alpha-germanium, Co_Ge, at the measured lattice, charge -2, spin 3/2, about Td symmetry, nucleus: Co with 4 Ge at 2.35 to 2.36 Å, part of the defect and with the most spin by PBEsol on HSE06 geometries (remark: transition-metal guests' couplings missed their lab check; the orbital term is left out, and may be large) -> isotropic ⁵⁹Co hyperfine coupling a -29.2 MHz, axial ⁵⁹Co hyperfine coupling b (A∥ = a + 2b) 0.00 MHz
zinc-blende SiGe, Co_Si, an ordered alloy, charge -2, spin 3/2, about Td symmetry, nucleus: Co with 4 Ge at 2.36 Å, part of the defect and with the most spin by r2SCAN on HSE06 geometries (remark: transition-metal guests' couplings missed their lab check; the orbital term is left out, and may be large; in a test radical the isotropic part was over 25% off the all-electron value) -> isotropic ⁵⁹Co hyperfine coupling a -37.1 MHz, axial ⁵⁹Co hyperfine coupling b (A∥ = a + 2b) 0.00 MHz